## (001)-oriented TiNiAl₂ surface in Cmcm, 9.4 Å film
HSE06 hybrid DFT results
density of states within about 0.2 eV of the Fermi level: 0.500 states/eV per atom